Calculated properties

GGA-PBEsol gives the (001) surface of CrB-type CaSi in Cmcm (7.7 Å film) a work function of 3.49 eV. GGA-PBEsol gives a two-dimensional structure of NbCoTe2 a work function of 4.44 eV.